First-principles data

Calculations on a surface Y atom (bonded to 5 O, and to N of the adsorbate; 1.1 Å below the adsorbate-free surface's top heavy atom) beside the adsorbed product of the step OH* + aniline → NHPh* + H2O on hydroxylated (111) surface of bixbyite-type Y2O3 with a bridging OH coverage of 3.1 nm⁻² (θ = 0.52 nm⁻²) with r2SCAN+rVV10 (remark: the product may have lower forms) yield a shortest Y–O bond length of 2.18 angstrom, a d_max(Y–O) of 2.46 angstrom and an interatomic distance of the Y-N bond (substrate to adsorbate) of 2.46 angstrom.